According to GW (G0W0 from r2SCAN), Zn5SeTe4 (space group Cm, No. 8) (+1% uniaxial deformation along [001]) has a calculated direct gap Eg,dir of 2.288 eV.